First-principles data

Ta2CoRu5 in I4/mmm / hybrid DFT (HSE06) / density of states within about 0.4 eV of the Fermi energy: 0.804 states/eV per atom / Voigt–Reuss–Hill shear modulus: 140.4 GPa / modulus of elasticity (Hill average): 365.4 GPa / maximum phonon frequency at Γ (simulation cell): 252.0 cm^-1 / mixing enthalpy with respect to Pm-3m TaCo3 and Pm-3m TaRu3: 30.27 meV/atom / VRH Poisson's ratio: 0.301
ZrTi5Sn2 in I4/mmm / HISS / density of states within about 0.4 eV of the Fermi energy: 0.793 states/eV per atom / maximum phonon frequency at Γ (simulation cell): 269.3 cm^-1